RPBE on r2SCAN geometries gives iron substituting for boron (Fe(B)) in TaB2 (tantalum diboride) (No. 191) (remark: not checked against measurements) a defect formation energy of dissolved Fe, chemical potentials fixed by bulk Fe and bulk B of 0.18 eV.
r2SCAN predicts that the osmium interstitial (Os(i)) in MoSi2 (molybdenum disilicide) (No. 139) (remark: not checked against measurements; may not be converged with the cell's size) has an Os defect formation energy (reference: elemental bulk Os) of 6.50 eV.
PBEsol on r2SCAN geometries predicts that rhodium substituting for carbon (Rh(C)) in MoC (molybdenum monocarbide) (No. 187) (chemical potentials bounded by the elemental phases or spontaneous vacancy formation, competing compounds not considered) (remark: not checked against measurements) has a Rh impurity formation energy in the Mo-rich limit, referenced to bulk Rh of 6.09 eV and a Rh impurity formation energy in the C-rich limit, referenced to bulk Rh of 6.54 eV.
RPBE on rescaled r2SCAN geometries predicts that B bound to the C vacancy in NbC (niobium monocarbide) (No. 225) (B uptake from B2H6 with H2 evolution, at a site bordered by 6 Nb, counting the cost of creating the vacancy by moving one C to its elemental phase) (remark: not checked against measurements; the defect's cell may have distorted, which slightly raises its energy) has a dissolution energy neglecting zero-point vibrations of 0.29 eV and an energy of dissolution (r2SCAN ZPVE included) of -0.02 eV.
optB86b-vdW on r2SCAN geometries predicts that cadmium substituting for tantalum (Cd(Ta)) in TaC (tantalum monocarbide) (No. 225) (remark: not checked against measurements) has a defect formation energy of dissolved Cd, chemical potentials fixed by bulk Cd and bulk Ta of 5.31 eV.
PBEsol on r2SCAN geometries gives hafnium substituting for silicon (Hf(Si)) in Pd2Si (palladium silicide) (No. 189) (most favorable crystallographically distinct site, rich conditions limited only by the pure elements or spontaneous vacancies, no other intermetallics or compounds included) (remark: not checked against measurements) a Hf impurity formation energy in the Pd-rich limit, referenced to bulk Hf of -1.69 eV and a Hf impurity formation energy in the Si-rich limit, referenced to bulk Hf of 0.60 eV.
PBEsol on r2SCAN geometries predicts that the tantalum interstitial (Ta(i)) in W2C (tungsten semicarbide) (No. 162) (remark: not checked against measurements; it pushes an atom of W off its site) has a Ta defect formation energy (reference: elemental bulk Ta) of 5.37 eV.
RPBE on r2SCAN geometries predicts that the ruthenium interstitial (Ru(i)) in TiSi2 (titanium disilicide) (No. 63) (remark: not checked against measurements) has a Ru defect formation energy (reference: elemental bulk Ru) of 0.74 eV.
r2SCAN+rVV10 gives one NH3 molecule in silicon-rich a-SiN:H ([H] = 13 at.%, cell composition Si52N56H16) (lowest-energy solute site in one amorphous cell, centred 1.14 Å from the nearest atom of the solute-free host, minimum solute–host separation r(H–N) = 1.72 Å) (remark: not checked against measurements; the glass is a bond-switching model; bonds of the glass change; for the intact gas, which may also react with the glass) a binding energy of the dissolved species in the host (free gas as zero, negative if bound) of 1.79 eV and a ZPE term in the dissolution energy of 0.13 eV.
RPBE on r2SCAN geometries gives In on Si's site in NiSi2 (Fm-3m) (rich limits set by the pure elements or spontaneous vacancies, ignoring other compounds) (remark: not checked against measurements) an In impurity formation energy in the Ni-rich limit, referenced to bulk In of 0.49 eV and an In impurity formation energy in the Si-rich limit, referenced to bulk In of 0.96 eV.
r2SCAN predicts that Cl trapped at a vacancy of Si in ZrSi2 (Cmcm) (the lowest of the inequivalent Si sites, Cl next to 10 Si and 4 Zr, including the vacancy's formation, Cl taken from HCl with release of H2, removed Si referred to the pure element) (remark: not checked against measurements) has a dissolution energy neglecting zero-point vibrations of 2.03 eV and a ZPE-corrected solution energy of 2.01 eV.
r2SCAN predicts that magnesium substituting for niobium (Mg(Nb)) in NbAl3 (niobium trialuminide) (No. 139) (remark: not checked against measurements) has a defect formation energy of dissolved Mg, chemical potentials fixed by bulk Mg and bulk Nb of 2.88 eV.
RPBE on r2SCAN geometries predicts that Ca on Mo's site in Mo2C (Pbcn) (remark: not checked against measurements) has a defect formation energy of dissolved Ca, chemical potentials fixed by bulk Ca and bulk Mo of 1.90 eV.
RPBE on r2SCAN geometries gives an extra Ta atom in amorphous Ir45Ta55 (relaxed from the largest voids, mean over sites) (remark: not checked against measurements; a learned potential made the glass) an E_sol vs. bulk Ta of 0.46 eV.
RPBE on r2SCAN geometries predicts that rhodium substituting for nitrogen (Rh(N)) in TiN (titanium mononitride) (No. 225) (chemical potentials bounded by the elemental phases or spontaneous vacancy formation, competing compounds not considered) (remark: not checked against measurements) has a Rh impurity formation energy in the Ti-rich limit, referenced to bulk Rh of 3.98 eV and a Rh impurity formation energy in the N-rich limit, referenced to bulk Rh of 5.74 eV.
RPBE on r2SCAN geometries predicts that an additional yttrium atom in the amorphous Ta50N32O18 matrix (relaxation started from the biggest holes in the network, averaged over sites) (remark: not checked against measurements; a learned potential made the glass) has an E_sol vs. bulk Y of -1.71 eV.
rev-vdW-DF2 on r2SCAN+rVV10 geometries gives one triplet O2 molecule in a-HfAl2O5 (lowest-energy solute site in one amorphous cell, centred 2.04 Å from the nearest atom of the solute-free host, minimum solute–host separation r(O–O) = 2.21 Å) (remark: not checked against measurements; a learned potential made the glass; bonds of the glass change; the search can miss sites where the gas takes an electron or reacts; the gas is partly an ion, which semilocal DFT favours; some of the gas's spin passes to the glass) a binding energy of the dissolved species in the host (free gas as zero, negative if bound) of 1.64 eV.
r2SCAN gives P bound to the Ti vacancy in TiAl3 (titanium trialuminide) (No. 139) (P with 3 Ti and 9 Al neighbors, one Al leaving its site to form the antisite Al_Ti, incl. vacancy formation, μ_P from P2(g), μ_Ti from pure Ti) (remark: not checked against measurements) a dissolution energy neglecting zero-point vibrations of 0.99 eV and a ZPE-corrected solution energy of 1.01 eV.
optB86b-vdW on r2SCAN geometries gives platinum substituting for tantalum (Pt(Ta)) in TaN (tantalum mononitride) (No. 189) (most favorable crystallographically distinct site, rich conditions limited only by the pure elements or spontaneous vacancies, no other intermetallics or compounds included) (remark: not checked against measurements; may not be converged with the cell's size) a Pt impurity formation energy in the Ta-rich limit, referenced to bulk Pt of 4.04 eV and a Pt impurity formation energy in the N-rich limit, referenced to bulk Pt of 1.36 eV.
r2SCAN predicts that C bound to the Ti vacancy in Ti5Si3 (pentatitanium trisilicide) (No. 193) (C at V_Ti, lowest-energy of the inequivalent Ti sites, CN = 5 Ti, E_f of V_Ti included, μ_C from CH4 releasing H2, μ_Ti from pure Ti) (remark: not checked against measurements; a site further from the vacancy may bind it more) has a dissolution energy neglecting zero-point vibrations of 3.70 eV and a ZPE-corrected solution energy of 3.12 eV.
r2SCAN predicts that the iodine interstitial (I(i)) in W (tungsten) (No. 223) (energetically most favorable site, I–W coordination number 9, host W moved off regular sites, I supplied by HI releasing H2) (remark: not checked against measurements; the small cell strains the interstitial, raising its energy) has a dissolution energy neglecting zero-point vibrations of 12.17 eV and a ZPE-corrected solution energy of 12.20 eV.
r2SCAN+rVV10 on r2SCAN geometries predicts that an extra Ni atom in amorphous Hf2Si2O5N2 (charge +3, Fermi level at mid-gap, mean over cells' lowest sites) (remark: not checked against measurements; a learned potential made the glass; charge or spin leaves the guest in some cells) has an E_sol vs. bulk Ni of 3.15 eV and an incorporation energy relative to an isolated Ni atom of -1.70 eV.
optB86b-vdW on r2SCAN geometries gives scandium substituting for gold (Sc(Au)) in AuAl2 (purple gold) (No. 225) (chemical potentials bounded by the elemental phases or spontaneous vacancy formation, competing compounds not considered) (remark: not checked against measurements) a Sc impurity formation energy in the Au-rich limit, referenced to bulk Sc of 2.96 eV and a Sc impurity formation energy in the Al-rich limit, referenced to bulk Sc of 1.64 eV.
RPBE on r2SCAN geometries predicts that Ge on Ti's site in TiC (Fm-3m) (remark: not checked against measurements) has a defect formation energy of dissolved Ge, chemical potentials fixed by bulk Ge and bulk Ti of 5.93 eV.
r2SCAN predicts that platinum interstitial in hydrogenated SiCN glass, 39 at.% hydrogen (charge q = +1, EF − E_VBM = Eg/2, mean of the per-cell minimum-energy sites) (remark: not checked against measurements; the glass is a bond-switching model) has an E_sol vs. bulk Pt of 2.43 eV and an incorporation energy relative to an isolated Pt atom of -3.24 eV.
optB86b-vdW on r2SCAN geometries gives vanadium substituting for silicon in WSi2 (tungsten disilicide) (No. 139) (remark: not checked against measurements; may not be converged with the cell's size) a defect formation energy of dissolved V, chemical potentials fixed by bulk V and bulk Si of 1.79 eV.
RPBE on r2SCAN geometries gives lithium substituting for tantalum (Li(Ta)) in Ta4N3 (No. 139) (vacancy-ordered rock-salt structure, lowest-energy inequivalent site) (remark: not checked against measurements) a defect formation energy of dissolved Li, chemical potentials fixed by bulk Li and bulk Ta of -0.75 eV.
r2SCAN+rVV10 on rescaled r2SCAN geometries gives He trapped at a vacancy of Co in CoSi (P213) (He next to 7 Si and 6 Co, including the vacancy's formation, He taken from He gas, removed Co referred to the pure element) (remark: not checked against measurements) a dissolution energy neglecting zero-point vibrations of 3.52 eV and an energy of dissolution (r2SCAN ZPVE included) of 3.65 eV.
optB86b-vdW on r2SCAN geometries gives gold substituting for aluminum (Au(Al)) in RhAl (rhodium aluminide) (No. 221) (chemical potentials bounded by the elemental phases or spontaneous vacancy formation, competing compounds not considered) (remark: not checked against measurements) an Au impurity formation energy in the Rh-rich limit, referenced to bulk Au of 0.27 eV and an Au impurity formation energy in the Al-rich limit, referenced to bulk Au of 2.00 eV.
HSE06 on r2SCAN geometries gives an additional iridium atom in the amorphous LaAlO3 matrix (charge q = +2, EF − E_VBM = Eg/2, mean of the per-cell minimum-energy sites) (remark: not checked against measurements; a learned potential made the glass) an incorporation energy relative to an isolated Ir atom of -3.69 eV.
PBEsol on r2SCAN geometries gives Cd on Ti's site in RuTi (Pm-3m) (remark: not checked against measurements; may not be converged with the cell's size) a defect formation energy of dissolved Cd, chemical potentials fixed by bulk Cd and bulk Ti of 1.95 eV.
r2SCAN predicts that chromium substituting for silicon (Cr(Si)) in Mo3Si (trimolybdenum silicide) (No. 223) (chemical potentials bounded by the elemental phases or spontaneous vacancy formation, competing compounds not considered) (remark: not checked against measurements) has a Cr impurity formation energy in the Mo-rich limit, referenced to bulk Cr of 0.75 eV and a Cr impurity formation energy in the Si-rich limit, referenced to bulk Cr of 2.08 eV.